MgCuPI (space group Pmm2) by PBE => lattice constant a 3.761 Å, lattice parameter b 4.346 Å, length of lattice vector c 6.437 Å, D_calc 3.878 g/cm^3, mean distance to the closest neighbouring atom 2.461 Å
orthorhombic BiHf2KO6 (space group #38) by PBE => lattice constant a 8.303 Å, lattice parameter b 5.812 Å, length of lattice vector c 5.969 Å, D_calc 8.083 g/cm^3, mean distance to the closest neighbouring atom 2.146 Å, shortest K–X distance (X in the first shell) 2.907 Å